{"compound": "monoclinic Cu2Sc5", "space_group": "#15", "method": "r2SCAN", "worst-axis ρ_0λ [×10⁻¹⁶ Ω m²]": 71.7}
{"compound": "tetragonal CrNiMg14O16", "space_group": "#123", "method": "r2SCAN+U", "enthalpy of formation [eV atom⁻¹]": -2.84}
{"compound": "FrBrCl3", "space_group": "P1", "method": "r2SCAN+rVV10", "energy above the hull (EAH) [meV/atom]": 28, "ρ_calc [g/cm³]": 3.85, "heat of formation with spin-orbit effects included [eV atom⁻¹]": -1.060}
{"compound": "BaGa2GeS6", "space_group": "P1", "method": "r2SCAN", "effective hole mass at 23 degrees from the direction perpendicular to the a–c plane [m_0]": 0.90, "effective mass of holes at an angle of 21° to [1−11] [m_0]": 2.7, "effective mass of holes at an angle of 17° to [10−1] [m_0]": 3.8}
{"compound": "Ba2Sr3In5Sn", "space_group": "P-6m2", "method": "r2SCAN", "optical reflectivity R at 450 nm [%]": 49, "optical reflectivity R at 550 nm [%]": 57, "optical reflectivity R at 633 nm [%]": 55, "optical reflectivity R at 650 nm [%]": 54}
{"compound": "monoclinic Sn2CdLi4S7", "space_group": "#9", "method": "r2SCAN", "cadmium 4d occupation number per atom": 10, "normalized first moment of the occupied Cd 4d projected density of states about the VBM [eV]": -7.24, "tin 5s occupation number per atom": 1.2, "normalized first moment of the occupied Sn 5s projected density of states about the VBM [eV]": -7.76, "tin 5p occupation number per atom": 2.0, "sulfur 3p occupation number per atom": 4.9}
{"compound": "tetragonal ZnNi3Ce2Si4", "space_group": "#115", "method": "r2SCAN", "net magnetic moment μ [μB per atom]": 0.00}
{"compound": "tetragonal Zn2CuPt", "space_group": "#139", "method": "r2SCAN", "dip position in the reflection spectrum [nm]": 410, "dip reflectance [%]": 38}
{"compound": "tetragonal ordered Mg0.75Zn0.25Pt3", "space_group": "#123", "method": "r2SCAN", "DOS at the Fermi level [per eV per atom]": 0.92}
{"compound": "orthorhombic Sn3PbPo4", "space_group": "#65", "method": "r2SCAN+rVV10", "NN Sn–Po separation [Å]": 3.22, "NN Pb–Po separation [Å]": 3.28}
{"compound": "InNbB2O6", "space_group": "Pmn21", "method": "r2SCAN", "enthalpy of formation [eV atom⁻¹]": -2.43}
{"compound": "Na3Pr2TmSe6", "space_group": "C2/m", "method": "r2SCAN+rVV10 shifted to the HSE06 gap", "long-wavelength refractive index": 2.39, "optical permittivity ε_opt": 5.69, "n at 589 nm": 2.56, "optical birefringence (λ → ∞)": 0.139, "birefringence at 589 nm": 0.190, "Abbe number V_d": 9.8}
{"compound": "AuSCl", "space_group": "P-1", "method": "r2SCAN+rVV10", "distance between nearest sulfur atoms [Å]": 2.11, "NN Au–S separation [Å]": 2.29, "NN Au–Cl separation [Å]": 2.31}
{"compound": "MgPdPtZn", "space_group": "F-43m", "method": "r2SCAN", "interband ε_2 at 3 eV": 7.6, "interband ε_2 at 5 eV": 5.2}
{"compound": "CuHg(SeO3)2", "space_group": "P21/c", "method": "r2SCAN+U", "NN Se–O separation [Å]": 1.70, "NN Cu–O separation [Å]": 1.93, "NN Hg–O separation [Å]": 2.22}
{"compound": "cubic InPd12La4", "space_group": "#229", "method": "r2SCAN", "real part of the dielectric constant at a wavelength of 633 nm": 8.4, "imaginary part of the relative permittivity at 633 nm": 18}